First-principles data

Q: What does DFT-r2SCAN give for MgP₆N₁₂H₄ (Cmce)?
A: The mean Bader basin volume (Mg) is 5.3 Å³, the mean Bader basin volume (P) is 3.3 Å³, the mean Bader basin volume (N) is 15.2 Å³ and the mean Bader basin volume (H) is 2.8 Å³.

Task: estimate the DFT-r2SCAN result for VNi2Zn (P4/mmm).
Answer: nearest neighbours (Ni–Zn) 2.52 Å and nearest neighbours (V–Ni) 2.53 Å

Q: What does DFT-r2SCAN give for copper indium disulfide (P3m1)?
A: The nearest neighbours (Cu–S) is 2.31 Å and the nearest neighbours (In–S) is 2.40 Å.

Task: estimate the DFT-r2SCAN result for Mn₂Pt₅Zn (Pbam).
Answer: quadrupole coupling size (Zn) 7.06 MHz and highest NQR line (Zn) 1.95 MHz

Task: estimate the DFT-r2SCAN result for RuIrO₄ (Cmmm).
Answer: plasma frequency 2.47 eV, rms Fermi velocity 2.68 ×10⁵ m/s, resistivity times mean free path 23.7 ×10⁻¹⁶ Ω m², lowest plasma frequency 1.95 eV, highest plasma frequency 3.20 eV and resistivity times mean free path along best axis 16.7 ×10⁻¹⁶ Ω m²

Q: What does DFT-r2SCAN give for RuInSn (P4/nmm)?
A: The width of hyperbolic range is 0.00 eV and the mean interband ε2 from 800 to 2500 nm is 5.8.

Q: What does DFT-r2SCAN give for Rh2NbIn (I4/mmm)?
A: The states at the Fermi level per eV per atom of its element (Rh 4d) is 0.46, the states at the Fermi level per eV per atom of its element (Nb 4d) is 0.87, the states at the Fermi level per eV per atom of its element (In 5s) is 0.003 and the states at the Fermi level per eV per atom of its element (In 5p) is 0.15.

Q: What does DFT-r2SCAN give for V₆WCo (Pm-3)?
A: The plasma frequency is 3.65 eV, the rms Fermi velocity is 2.51 ×10⁵ m/s and the resistivity times mean free path is 9.90 ×10⁻¹⁶ Ω m².

Task: estimate the r²SCAN+rVV10 result for Pd₅PtSe₁₂ (C2/m).
Answer: mean Bader charge (Pd) 0.30 e, mean Bader charge (Pt) 0.16 e and mean Bader charge (Se) -0.14 e

Q: What does r²SCAN+rVV10 give for C₁₄H₈I₂ (C2/c)?
A: The formation energy is 0.08 eV per atom.

Task: estimate the DFT-r2SCAN result for SrF₃ (P2₁/m).
Answer: bulk modulus 66 GPa

Q: What does DFT-r2SCAN give for Sc₄MgRh₅ (P4/mmm)?
A: The field gradient Vzz (Mg) is -0.07 ×10²¹ V/m², the field gradient's asymmetry (Mg) is 0.00, the quadrupole coupling size (Mg) is 0.336 MHz and the highest NQR line (Mg) is 0.101 MHz.